[TASK on r2SCAN geometries] Cd1 S1 (F-43m), intrinsic-type stacking fault on the (111) plane, spacing between periodic images d = 47 Å (remark: not checked against measurements; a shift away from the gap comes only from the repetition): calculated bandgap narrowing = -0.003 eV, valence-band offset relative to the perfect crystal (positive when the edge is higher) = 0.009 eV, E_CBM − E_CBM(perfect crystal) = 0.011 eV
[r2SCAN+rVV10] (01-12) InF3, ligand transfer F* + SiHCl(CH3)2 → Cl* + SiHF(CH3)2, which hands Cl to a top In atom (originally bonded to 6 F), surface unit cell of 1.17 nm²: new Cl–In bond length in the product = 2.55 Å
[r2SCAN] Re (P6_3/mmc), Cu replacing Re at the I2 fault, (0001) plane, (remark: not checked against measurements): ΔE_seg (site adjacent to the fault plane, nearest position, negative = segregation favored) = 0.164 eV, minimum segregation energy among sites near the fault, negative if attractive = 0.043 eV
[r2SCAN + Landauer transport] Co_Si substitution at the Σ11 (113)[1-10] STGB in CaF2-type CoSi2, segregant areal density 2.13 nm^-2 (remark: this method missed its lab check on pure metals' clean boundaries; what a magnetic solute adds depends strongly on the functional; the functionals differ on the solute's moment; may not be converged): RA of the spin-up channel alone = 2.94 fΩ m², spin-resolved specific resistance (spin down) = 3.21 fΩ m²